Simulation summary

fcc Cu symmetric tilt Σ5 (310)/[001] GB with Co solute, one solute atom per 0.81 nm² by r2SCAN meta-GGA (remark: not checked against measurements) → solute segregation energy at the as-cleaved fracture surface, no redistribution to more stable sites, relative to a substitutional site in bulk Cu (negative means attraction to the surface) 0.14 eV